Compound	Symmetry	System	Functional	Result
thortveitite-type In$_{2}$Ge$_{2}$O$_{7}$	C2/m, No. 12	hole-type charge carriers	HSE06+SOC	600 K Seebeck coefficient when doped to 1e+18 carriers per cubic centimeter 803 μV K⁻¹; 600 K Seebeck coefficient when doped to 1e+19 carriers per cubic centimeter 604 μV K⁻¹; 600 K Seebeck coefficient when doped to 1e+20 carriers per cubic centimeter 407 μV K⁻¹; 600 K Seebeck coefficient when doped to 1e+21 carriers per cubic centimeter 216 μV K⁻¹
SrSiTeO6	P312	at 600 K	r²SCAN	single-grain lattice thermal conductivity κ$_{l}$ (a axis, 100 nm grain) 4.9 W/(m K); grain-interior phonon thermal conductivity parallel to b at 100 nm grain size 4.9 W/(m K); c-axis lattice thermal conductivity of a single 100 nm grain 2.3 W/(m K)